crystal & symmetry & case & theory & result \\
\hline
Na3ClI2 & P-3m1 & - & SevenNet-0 (machine-learned potential) & lowest Γ-point phonon frequency excluding acoustic modes (imaginary reported as negative) 39.65 cm⁻¹ \\
SnSi7 & Pm & -0.75% biaxial strain in the (100) plane & GFN1-xTB (tight binding) & lowest Γ-point phonon frequency excluding acoustic modes (imaginary reported as negative) 40.21 cm⁻¹ \\
boron arsenide & Fmm2 & - & LDA & lowest Γ-point phonon frequency excluding acoustic modes (imaginary reported as negative) 175.2 cm⁻¹ \\
ordered Ge0.5Si0.5O2 & Cmmm & - & LDA & lowest Γ-point phonon frequency excluding acoustic modes (imaginary reported as negative) 181.2 cm⁻¹; ε∞ (isotropic average) 3.842 \\